Calculations on an O atom (neighbours Zn at 1.84 Å (which has 3 O), Zn at 1.89 Å (4 O), Zn at 1.94 Å (4 O); 2.89 Å from the defect) at an O vacancy (charge 0; the missing O was bonded to 1 Ga and 2 Zn; nearest metals Ga at 1.6 Å, Zn at 1.7 Å, Zn at 2.4 Å, Zn at 2.8 Å and Zn at 2.8 Å) in Ga-Zn-O in the amorphous phase (Ga:Zn at. ratio 1:5) with LAK ΔSCF on r2SCAN geometries (remark: not checked against measurements; a learned potential made the glass) yield an O 1s core-level binding energy shift relative to the O average in the defect-free film of -0.62 eV.

With r2SCAN ΔSCF on r2SCAN+rVV10 geometries, we obtain for an O atom (in C2H6GaO3; bonded to O and C) of the adsorbed product of the step O-GaMe2* + O3 → O-GaMe(CH2-OOOH)* (earlier: GaMe3 binds at O-H and loses Me as CH4) on α-cristobalite SiO<sub>2</sub> (101) with silanol number α<sub>OH</sub> = 4.9 nm⁻² (single silanols) (adsorbed at an areal density of 0.61/nm²) (remark: not checked against measurements; the product may have lower forms) an O 1s core-level shift with respect to O bound to another O in gaseous O<sub>3</sub> of -2.59 eV, an initial-state term of ΔE<sub>B</sub>(O 1s) relative to O bonded to O in gaseous O<sub>3</sub> of -1.04 eV and a final-state contribution to the O 1s core-level shift relative to O bonded to O in gas-phase O<sub>3</sub> of -1.55 eV.

With LAK ΔSCF on r2SCAN geometries, we obtain for an O atom (neighbours Zn at 2.01 Å (which has 4 O), In at 2.19 Å (6 O), In at 2.21 Å (6 O), In at 2.23 Å (6 O)) in amorphous In-Ga-Zn oxide (In:Ga:Zn = 2:1:3) (defect-free, quenched sample 1) (remark: not checked against measurements; a learned potential made the glass) an O 1s core-level binding energy shift relative to the O average in the defect-free film of -0.13 eV.

With LAK ΔSCF on r2SCAN geometries, we obtain for an O atom (of a hydroxyl; neighbours Ga at 1.94 Å (which has 5 O), Ga at 1.97 Å (5 O); H at 0.968 Å; 0.97 Å from the defect) at interstitial H (charge +1; as a hydroxyl; nearest metals Ga at 2.4 Å, Ga at 2.5 Å, Ga at 3.0 Å, Ga at 3.3 Å and Ga at 3.4 Å) in Ga<sub>2</sub>O<sub>3</sub> in the amorphous phase (remark: a learned potential made the glass; without the cell's charged background, about 0.2 eV higher per unit of positive charge) an O 1s core-level binding energy shift relative to the O average in the defect-free film of 1.85 eV.

Calculations on an O atom (bonded to 2 Al at 1.82 to 1.90 Å and 2 Ga at 2.15 to 2.22 Å; 1.2 Å into the amorphous Al2O3 from the interface) in a stack of amorphous Al2O3 on β-Ga2O3(-201) with HSE06 ΔSCF (remark: atoms' shifts narrowly missed their lab check; one small model of the interface; the glass has partly ordered; includes this model's interface dipole) yield a shift in the oxygen 1s binding energy from its average in the interior of the beta-Ga<sub>2</sub>O<sub>3</sub> of 0.30 eV.

With PBEsol ΔSCF on r2SCAN+rVV10 geometries, we obtain for an O atom (in OH; bonded to H, and to 3 Ru of the surface) of reacted MeSO3H (split into CH3O2S (on Ru) and OH (on Ru)) on bare Ru(0001) surface (adsorbed at an areal density of 0.99/nm²) (remark: not checked against measurements; other products may be lower) a core-level O 1s binding-energy shift (relative to O bonded to H and S in gaseous MeSO3H, after adding the adsorbate-free surface's work function) of -3.50 eV.

Calculations on the O atom (of those within 4 Å) whose 1s level changes most at an O vacancy (charge +2) in amorphous In-Ga-Zn oxide (In:Ga:Zn = 5:1:6) with r2SCAN ΔSCF (remark: not checked against measurements; a learned potential made the glass; without the cell's charged background, about 0.2 eV higher per unit of positive charge; some sites aren't minima in HSE06; some sites include a lasting rearrangement of the glass) yield an average O 1s chemical shift from the mean oxygen binding energy in the defect-free film (16 sites) of 0.25 eV, an O 1s core-level shift (CLS) from the mean O 1s BE of the defect-free film, minimum across 16 sites of -0.91 eV and an E<sub>b</sub>(O 1s, highest of 16 sites) − E<sub>b</sub>(O 1s, defect-free film mean) of 1.28 eV.

Calculations on an O atom (of a hydroxyl; neighbours In at 2.08 Å (which has 5 O), In at 2.26 Å (6 O), In at 2.59 Å (5 O); H at 0.986 Å; 0.99 Å from the defect) at interstitial H (charge -1; as a hydroxyl; nearest metals In at 2.6 Å, In at 2.6 Å, In at 2.7 Å, Ga at 2.8 Å and In at 2.8 Å) in In-Ga-Zn oxide (amorphous, 2:2:1 metal atomic ratio) with LAK ΔSCF on r2SCAN geometries (remark: a learned potential made the glass; it may ionize in a larger cell; metals trap two of the electrons, and in HSE06 such forms are almost never as stable as charge +1; without the cell's charged background, about 0.2 eV higher per unit of positive charge) yield an O 1s core-level binding energy shift relative to the O average in the defect-free film of 1.06 eV.